Calculations on the decomposition of adsorbed SiBr$_2$I to adsorbed SiBr$_2$ and adsorbed I on silicon-terminated HfSi(210) (indexed with b < c < a) with rev-vdW-DF2 yield a breaking Si-I bond distance at the TS of 3.17 Å, a magnitude of the imaginary frequency at the transition state in the rigid-slab approximation of 61 cm⁻¹, a q$_{ads}$(TS), net Bader charge of -0.86 e and a zero-point energy correction to the forward activation energy of -0.01 eV.

With rev-vdW-DF2, we obtain for SiBr$_2$I$_2$_ads → SiBr$_2$I_ads + I_ads on silicon-terminated Mo$_5$Si$_3$(110) (remark: a much lower path may exist; DFT didn't follow the whole path) a breaking Si-I bond distance at the TS of 2.88 Å, a magnitude of the imaginary frequency at the transition state in the rigid-slab approximation of 25 cm⁻¹, a q$_{ads}$(TS), net Bader charge of -0.29 e and a zero-point energy correction to the forward activation energy of -0.01 eV.